First-principles data

r2SCAN meta-GGA predicts that IrV2C in P6_3/mmc, no. 194 has a minimum V–C interatomic distance of 2.00 Å and a minimum V–Ir interatomic distance of 2.68 Å.

r²SCAN + spin-orbit coupling predicts that BeLi6O4 in P6_3mc, no. 186 has an electronic band gap at the r2SCAN+SOC level of 5.78 eV.

r2SCAN meta-GGA predicts that BiY2CaO6 in R3, no. 146 has a 2p-projected electron count per O site in the occupied bands of 5.0 and a barycentre of the filled part of the O 2p band referenced to the valence band edge Ev of -2.51 eV.

r2SCAN meta-GGA gives W5Ta4Ti in P4/mmm, no. 123 a Fermi-level density of states of 0.94 per eV per atom.

r2SCAN meta-GGA predicts that Ba2PdTaO6 in Fm-3m has an ε′(633 nm) of 4.0 and an imaginary part of the dielectric constant at a wavelength of 633 nm of 0.63.

r2SCAN meta-GGA predicts that ZnCeGe in P6_3/mmc, no. 194 has a Drude plasma frequency of 1.32 eV, a vF,rms of 2.54 ×10⁵ m/s, a figure of merit ρ0λ of 75.4 ×10⁻¹⁶ Ω m², a lowest plasma frequency ωp of 0.62 eV, a largest principal value of ωp of 1.55 eV and an electrical resistivity times electron mean free path (ρ·λ) for transport along the best axis of 54.2 ×10⁻¹⁶ Ω m².

r2SCAN meta-GGA gives Co2N (dicobalt nitride) in Pbcn, no. 60 a size of the N NMR quadrupolar coupling CQ of 0.288 MHz and a highest-frequency N NQR line of 0.251 MHz.

r2SCAN meta-GGA predicts that Zr3Ir2PdZn3 in P-62m has an absorptive part of the interband relative permittivity at 3 eV of 15 and an absorptive part of the interband relative permittivity at 5 eV of 9.7.

r²SCAN+U shifted to the HSE06 gap predicts that V2ZrCaO7 in C2, no. 5 has a long-wavelength index of refraction of 2.17, a high-frequency dielectric constant of 4.70, a refractive index at a wavelength of 589 nm of 2.45, a Δn (long-wavelength limit) of 0.483, a Δn at 589 nm of 1.001 and a threshold energy for direct absorption of 1 per micrometer of 2.51 eV.

r²SCAN+U gives CaTiF5 in C2/c a bulk modulus of 78 GPa.

r2SCAN meta-GGA gives Au2AgCu in P4/mmm, no. 123 an absorptive part of the interband relative permittivity at 3 eV of 7.4 and an absorptive part of the interband relative permittivity at 5 eV of 4.6.

r2SCAN meta-GGA gives Ru7Sc4Ge6 in Im-3m, no. 229 an ε′(633 nm) of 6.4 and an imaginary part of the dielectric constant at a wavelength of 633 nm of 23.

r2SCAN meta-GGA predicts that AuCuTe2Se2 in P2/c, no. 13 has a Drude plasma frequency of 0.42 eV, a vF,rms of 2.49 ×10⁵ m/s, a figure of merit ρ0λ of 741 ×10⁻¹⁶ Ω m², a lowest plasma frequency ωp of 0.29 eV, a largest principal value of ωp of 0.51 eV and an electrical resistivity times electron mean free path (ρ·λ) for transport along the best axis of 534 ×10⁻¹⁶ Ω m².

HSE06 hybrid DFT gives Ir4Rh2Fe3 in C2/m, no. 12 a calculated electronic band gap of 0.00 eV.

r2SCAN meta-GGA gives Sc3VPt12 in P4/mmm a calculated electronic band gap of 0.00 eV.

r²SCAN+rVV10 gives C12H14CoF2N2O8 in C2/m, no. 12 a nitrogen site moment of 0.03 μ_B and a cobalt site moment of 2.61 μ_B.